compound, space group, method, remark, net magnetic moment [μB per atom]
YOF (yttrium oxyfluoride), Fddd, r2SCAN, -, 0.0
OsScGe, P-62m, r2SCAN, -, 0.0
InIrAc3, Pm-3m, r²SCAN+rVV10, -, 0.0
Li2SrGe, Pmmn, PBE, -, 0.0
PtHo, Pnma, r2SCAN, 4f moments left out, 0.0
Ac2CsTe3, P-3m1, r2SCAN, -, 0.0
LuOI (lutetium oxyiodide), P4/nmm, HSE06+D3, -, 0.0
alpha-Ta5Si3, I4/mcm, r2SCAN, -, 0.0
1T-hafnium disulfide, P-3m1, r²SCAN+rVV10, -, 0.0
SnZrBr6, P312, r²SCAN+rVV10, -, 0.0
ThCO, C2/m, r²SCAN+D4, -, 0.0
BiSbTe3, R3m, r²SCAN+rVV10, -, 0.0